Na3Hg2In3Te8 (space group P-4) by GGA-PBEsol → computed smallest direct gap 0.541 eV
SrAuCuSi2 (space group I-4m2) by MS0 → density of states within about 0.2 eV of the Fermi level 0.297 states/eV per atom
Ta4TiN5 (space group P-6m2) by GGA-PBEsol (remark: without LO-TO splitting) → highest zone-center phonon 636 cm-1
W2Mo2S7Se (space group P3m1), ε_biax = +1.5% in the (0001) plane, all other strains zero by r²SCAN+D3(BJ) → lowest optical phonon at the zone centre (negative if imaginary) 16.94 cm⁻¹
Ta2Ag (space group P4/nmm), same cell size and shape as Ta2Pd by r²SCAN → density of states within about 0.2 eV of the Fermi level 0.570 states/eV per atom
cupric oxide (space group P42/mmc) by HSE → density of states within about 0.4 eV of the Fermi level 0.385 states/eV per atom
Zr2TiPt3GeSi2 (space group Imm2), +1.5% shear, axes [010] and [001] by r²SCAN → energy relative to the unstrained cell 1.077 meV/atom, shear stress 1.245 GPa
In8P5Sb3 (space group Pm) by r²SCAN → formation energy -0.28 eV/atom